First-principles data

A Ga atom (with a share of the trapped electrons; neighbours O at 1.84, 1.89 and 2.00 Å; nearest metal Ga at 2.47 Å; 1.57 Å from the defect) at an O vacancy (charge 0; the missing O was bonded to 2 Ga; nearest metals Ga at 1.6 Å, Ga at 1.7 Å, Ga at 2.6 Å, In at 3.3 Å and In at 3.5 Å) in amorphous InGaO_x (In/Ga = 1/2) was studied in r²SCAN (remark: not checked against measurements; a learned potential made the glass; with the core hole its sign may differ), where its initial-state chemical shift of the Ga 1s binding energy from its mean in the defect-free film equals 0.15 eV and its defect-induced initial-state shift in the Ga 1s binding energy of the same atom equals 0.55 eV.

A Ga atom (bonded to 4 O and 1 H; to 4 O without the defect; 2.14 Å from the defect) at interstitial H (charge -1; as H on metal; nearest metals Zn at 1.6 Å, Ga at 2.1 Å, Ga at 2.4 Å, Zn at 3.0 Å and Zn at 3.1 Å) in amorphous GaZnO_x (Ga/Zn = 1/1) was studied in r²SCAN (remark: not checked against measurements; a learned potential made the glass; usually not the lowest form at this charge; without the cell's charged background, about 0.2 eV higher per unit of positive charge; with the core hole its sign may differ), where its initial-state chemical shift of the Ga 1s binding energy from its mean in the defect-free film equals 0.07 eV and its defect-induced initial-state shift in the Ga 1s binding energy of the same atom equals -0.16 eV.

Within r²SCAN, a Ga atom (bonded to 4 O; 3.57 Å from the defect) at an O vacancy (charge 0; the missing O was bonded to 1 In, 1 Ga and 1 Zn; nearest metals Ga at 1.5 Å, In at 1.8 Å, Zn at 2.5 Å, Ga at 3.3 Å and Ga at 3.5 Å) in amorphous In-Ga-Zn oxide (In:Ga:Zn = 1:4:1) (remark: not checked against measurements; a learned potential made the glass; with the core hole its sign may differ) is found to have an initial-state chemical shift of the Ga 1s binding energy from its mean in the defect-free film of -0.19 eV and a defect-induced initial-state shift in the Ga 1s binding energy of the same atom of -0.04 eV.

Within r²SCAN, a Ga atom (bonded to 4 O; 2.54 Å from the defect) at interstitial H (charge -1; as H on metal; nearest metals In at 1.8 Å, In at 2.3 Å, Ga at 2.5 Å, In at 3.2 Å and Ga at 3.5 Å) in amorphous InGaO_x (In/Ga = 2/1) (remark: not checked against measurements; a learned potential made the glass; usually not the lowest form at this charge; without the cell's charged background, about 0.2 eV higher per unit of positive charge; with the core hole its sign may differ) is found to have an initial-state chemical shift of the Ga 1s binding energy from its mean in the defect-free film of -0.31 eV and a defect-induced initial-state shift in the Ga 1s binding energy of the same atom of 0.06 eV.

Within r²SCAN, a Ga atom (bonded to 5 O; 3.35 Å from the defect) at interstitial H (charge -1; as H on metal; nearest metals Ga at 1.6 Å, Zn at 1.8 Å, Ga at 3.0 Å, Ga at 3.1 Å and Ga at 3.2 Å) in amorphous Ga-Zn oxide (Ga:Zn = 2:1) (remark: not checked against measurements; a learned potential made the glass; usually not the lowest form at this charge; includes a lasting rearrangement of the glass; without the cell's charged background, about 0.2 eV higher per unit of positive charge; with the core hole its sign may differ) is found to have an initial-state chemical shift of the Ga 1s binding energy from its mean in the defect-free film of -0.35 eV and a defect-induced initial-state shift in the Ga 1s binding energy of the same atom of 0.01 eV.

A Ga atom (bonded to 4 O; 3.92 Å from the defect) at interstitial H (charge -1; as a hydroxyl; nearest metals In at 2.6 Å, In at 2.7 Å, In at 2.7 Å, In at 2.8 Å and In at 2.9 Å) in amorphous InGaZnO_x (In/Ga/Zn molar ratio 2/3/1) was studied in r²SCAN (remark: not checked against measurements; a learned potential made the glass; it may ionize in a larger cell; metals trap two of the electrons, and in HSE06 such forms are almost never as stable as charge +1; includes a lasting rearrangement of the glass; without the cell's charged background, about 0.2 eV higher per unit of positive charge; with the core hole its sign may differ), where its initial-state chemical shift of the Ga 1s binding energy from its mean in the defect-free film equals -0.17 eV and its defect-induced initial-state shift in the Ga 1s binding energy of the same atom equals -0.24 eV.

Within r²SCAN, a Ga atom (with a share of the trapped electrons; neighbours O at 1.84, 1.92 and 1.98 Å; nearest metal Ga at 2.40 Å; 1.66 Å from the defect) at an O vacancy holding one H (charge -1; as H on metal; the missing O was bonded to 3 Ga; nearest metals Ga at 1.6 Å, Ga at 1.7 Å, Ga at 2.1 Å, Ga at 3.2 Å and Ga at 3.6 Å) in amorphous GaZnO_x (Ga/Zn = 5/1) (remark: not checked against measurements; a learned potential made the glass; metals trap two of the electrons; without the cell's charged background, about 0.2 eV higher per unit of positive charge; with the core hole its sign may differ) is found to have an initial-state chemical shift of the Ga 1s binding energy from its mean in the defect-free film of 0.16 eV and a defect-induced initial-state shift in the Ga 1s binding energy of the same atom of -0.09 eV.

Within r²SCAN, a Ga atom (bonded to 4 O; 3.63 Å from the defect) at an O vacancy (charge 0; the missing O was bonded to 1 In and 2 Ga; nearest metals Ga at 1.3 Å, Ga at 1.8 Å, In at 2.4 Å, Ga at 3.3 Å and Ga at 3.6 Å) in amorphous In-Ga oxide (In:Ga = 1:5) (remark: not checked against measurements; a learned potential made the glass; with the core hole its sign may differ) is found to have an initial-state chemical shift of the Ga 1s binding energy from its mean in the defect-free film of -0.16 eV and a defect-induced initial-state shift in the Ga 1s binding energy of the same atom of 0.13 eV.

A Ga atom (bonded to 4 O; 3.98 Å from the defect) at interstitial H (charge +1; as a hydroxyl; nearest metals Zn at 2.4 Å, Zn at 2.5 Å, Zn at 2.5 Å, Zn at 2.6 Å and Zn at 2.6 Å) in amorphous GaZnO_x (Ga/Zn = 1/5) was studied in r²SCAN (remark: not checked against measurements; a learned potential made the glass; without the cell's charged background, about 0.2 eV higher per unit of positive charge; with the core hole its sign may differ), where its initial-state chemical shift of the Ga 1s binding energy from its mean in the defect-free film equals -0.38 eV and its defect-induced initial-state shift in the Ga 1s binding energy of the same atom equals 0.12 eV.

Within r²SCAN, a Ga atom (bonded to 4 O; 3.32 Å from the defect) at interstitial H (charge -1; as a hydroxyl; nearest metals Ga at 2.5 Å, Ga at 2.5 Å, Ga at 2.7 Å, Ga at 3.2 Å and Ga at 3.2 Å) in amorphous Ga₂O₃ (remark: not checked against measurements; a learned potential made the glass; metals trap two of the electrons; without the cell's charged background, about 0.2 eV higher per unit of positive charge; with the core hole its sign may differ) is found to have an initial-state chemical shift of the Ga 1s binding energy from its mean in the defect-free film of -0.35 eV and a defect-induced initial-state shift in the Ga 1s binding energy of the same atom of -0.07 eV.

A Ga atom (with a share of the trapped electrons; neighbours O at 1.90, 1.90, 1.93 and 1.95 Å; nearest metal In at 2.96 Å; 1.85 Å from the defect) at an O vacancy (charge 0; the missing O was bonded to 3 In and 1 Ga; nearest metals In at 1.7 Å, Ga at 1.8 Å, In at 2.2 Å, In at 2.6 Å and Ga at 3.0 Å) in amorphous InGaO_x (In/Ga = 1/1) was studied in r²SCAN (remark: not checked against measurements; a learned potential made the glass; with the core hole its sign may differ), where its initial-state chemical shift of the Ga 1s binding energy from its mean in the defect-free film equals 0.07 eV and its defect-induced initial-state shift in the Ga 1s binding energy of the same atom equals 0.30 eV.

Within r²SCAN, a Ga atom (bonded to 5 O; 2.88 Å from the defect) at interstitial H (charge +1; as a hydroxyl; nearest metals Zn at 2.3 Å, Ga at 2.3 Å, Zn at 2.8 Å, Ga at 2.9 Å and Ga at 3.0 Å) in amorphous In-Ga-Zn oxide (In:Ga:Zn = 1:3:2) (remark: not checked against measurements; a learned potential made the glass; includes a lasting rearrangement of the glass; without the cell's charged background, about 0.2 eV higher per unit of positive charge; with the core hole its sign may differ) is found to have an initial-state chemical shift of the Ga 1s binding energy from its mean in the defect-free film of -0.34 eV and a defect-induced initial-state shift in the Ga 1s binding energy of the same atom of 0.15 eV.